With r2SCAN+rVV10, we obtain for MoO2Cl2 on an unpassivated Si(100) wafer surface, p(2×2) with buckled dimers (non-dissociative adsorption, θ = 0.85 nm⁻²) (remark: at best metastable, as a reacted form is lower in r2SCAN+rVV10) a vacuum energy level shift on adsorption of -0.01 eV and an adsorbate spin magnetic moment from Hirshfeld partitioning (absolute value) of 1.92 Bohr magnetons.
With r2SCAN+rVV10, we obtain for Hf(NMe2)4 adsorbed on bare Si0.5Ge0.5(100), with buckled dimers (p(2×2)) (coverage 0.82 per nm², intact) (remark: one random arrangement of the alloy; a bond of the surface opens) a vacuum energy level shift on adsorption of -1.31 eV.